First-principles data

crystal  system  method  remark  lattice constant a [Å]  lattice constant b [Å]  lattice constant c [Å]  volume per formula unit [Å³]  mean bond angle at the anions that join octahedra [degrees]
perovskite phase of SrTiO₃  (001) film coherently strained to CaRuO₃, space group I4cm, pseudocubic axes with a ≤ b  LDA  not checked against measurements  3.772  3.772  3.941  56.08  168.3
SrTiO₃/LaAlO₃ superlattice (perovskite structure, (001) orientation)  1 cation planes alternating with 1, at zero stress, P4bm space group, pseudo-cubic axes ordered a ≤ b  LDA  not checked against measurements  3.784  3.784  3.834  54.88  170.1